PBEsol gives the band of the Si-H stretch of SiH3 bonded to Si (one mode per cell) at the reacting site before the step SiH3* → SiH* + H2(g) (at two bonded surface atoms (Si-SiH3 and Si-H)) on otherwise H-covered Si(110) (1.3 nm² cell) (remark: not checked against measurements; rough, from few k-points) an in-plane infrared intensity Ix + Iy per cell of 170 km/mol. PBEsol gives the band of the antisymmetric Si-H stretch of SiH2 bonded to I and O (one mode per cell) at the reacting site after the step O-H* + SiH2I2 → O-SiH2I* + HI on α-cristobalite SiO₂(101) slab bearing 4.9 single silanols (≡Si-OH) per square nanometer of surface (1.6 nm² surface cell) (remark: not checked against measurements; the product may have lower forms) a per-cell infrared absorption intensity for light polarized normal to the surface of 10 km/mol.